First-principles data

| crystal | space group | system | functional | density of states within about 0.4 eV of the Fermi level [states/eV per atom] |
|---|---|---|---|---|
| NbRu3Al2 | P4/mmm | neutral Al vacancy defect, 24-atom supercell | r2SCAN+SOC | 0.571 |
| TiRh2Si | I4/mmm | neutral Ti vacancy defect, 32-atom supercell | hybrid DFT (HSE06) | 0.255 |